Computed values

With DFT (PBE), we obtain for RhCo (P-6m2) (remark: doubtful: it includes the strain energy of another functional's geometry) a heat of formation of 0.06 eV atom⁻¹.
Calculations on the (010) surface of YScN2 (C2/m) (5.0 Å film) with DFT (PBEsol) yield an electron affinity χ of 2.91 eV.